DFT results

## D022 TaGa3, (001) in-plane biaxial strain of +1%
PET-OMAD-S (machine-learned potential) results
remark: without LO-TO splitting
highest-frequency Γ mode without LO–TO splitting: 205 cm-1

## ordered Ge0.875Si0.125 [#156], (0001) in-plane biaxial strain of +3%
DFT (PBEsol) results
remark: without LO-TO splitting
highest-frequency Γ mode without LO–TO splitting: 382 cm-1

## Cd3O2Se [#164]
DFT (r2SCAN) results
E_form: -0.92 eV per atom

## WTi3Se2Te6 [P3m1]
DFT (LDA) results
remark: doubtful: it includes the strain energy of another functional's geometry
E_form: -0.57 eV per atom